DFT results

zinc telluride (ZnTe) in F-43m, Cd_Zn center, neutral
functional: HSE06
remark: a lower structure may have been missed; this charge state may not be the stable one
distance from Cd to Te (the 4 nearest Te): 2.79 Å
stretching force constant between Cd and Te (the 4 nearest Te): 4.0 eV/Å²

amorphous SiO2 with an OH coverage of 4.1 nm⁻², etch step (*O)2SiF2 + H2O(g) → (*O)SiF2(OH) + *OH (H2O breaking the Si-O back bond; once the site has reacted with 1 HF), at a site where one Si atom starts bonded to F at 1.57, F at 1.58, O at 1.59, O at 1.61 Å, 1.45 nm² cell
functional: HSE06-D3(BJ)//r²SCAN+rVV10
remark: r2SCAN+rVV10 missed its lab check on barriers; one patch of a glass that a learned potential made; one site of one small amorphous model; the surface is metastable, as it has a lower form
activation barrier (from the adsorbed state): 1.32 eV
transition-state energy (relative to the separated reactants): 0.62 eV
reverse barrier: 0.73 eV